1. Al3CuPt4Y2 (P-4m2): DFT-r2SCAN resistivity–mean free path product along the worst axis 34.1 ×10⁻¹⁶ Ω m²
2. Al8CoLa2 (P4/mmm): DFT-r2SCAN imaginary dielectric function ε2 (interband only) at 3 eV 18, imaginary dielectric function ε2 (interband only) at 5 eV 7.2
3. AlPdSc (P-62m): DFT-r2SCAN volume per atom 17.5 Å^3/atom
4. AlGaZn2 (C2/m): DFT-r2SCAN enthalpy of formation 0.07 eV per atom
5. Mn3Fe2Sn(PO4)6 (P1): r2SCAN+U energy separation between the spin-up and spin-down valence band maxima 0.01 eV, energy of the other spin channel's band edge above the conduction band minimum 0.56 eV
6. Sr4IrAu (P4/mmm): DFT-r2SCAN C11 54.6 GPa, C12 38.5 GPa, C13 12.9 GPa, C33 75.9 GPa, C44 6.7 GPa, C66 33.3 GPa
7. Au3RhCa4 (R-3m): DFT-r2SCAN DOS at EF with SOC 0.51 per eV per atom
8. Ca3SiN (Pm-3m): DFT-r2SCAN imaginary dielectric function ε2 (interband only) at 0.5 eV 14, imaginary dielectric function ε2 (interband only) at 0.75 eV 15, imaginary dielectric function ε2 (interband only) at 1 eV 9.0, imaginary dielectric function ε2 (interband only) at 1.25 eV 3.9, imaginary dielectric function ε2 (interband only) at 1.5 eV 3.1, imaginary dielectric function ε2 (interband only) at 2 eV 1.5
9. Rb2KWO3F3 (Fmm2): DFT-r2SCAN enthalpy of formation -2.67 eV per atom
10. NbPo2 (R3m): r2SCAN+rVV10 plasma frequency 0.85 eV, root-mean-square Fermi velocity 1.91 ×10⁵ m/s, λ × ρ0 144 ×10⁻¹⁶ Ω m², ωp,min 0.60 eV, ħω_p (max) 0.95 eV, ρλ along the most favorable axis 112 ×10⁻¹⁶ Ω m²
11. Co2Hf2Sc (P4/mbm): DFT-r2SCAN Fermi-level DOS projected onto Sc 3d orbitals (per eV per Sc atom) 0.99, Fermi-level DOS projected onto Hf 5d orbitals (per eV per Hf atom) 0.85, Fermi-level DOS projected onto Co 3d orbitals (per eV per Co atom) 0.59
12. UTl2KBr8 (P2/m): r2SCAN+rVV10 splitting between the top valence band and the next same-spin band 0.00 eV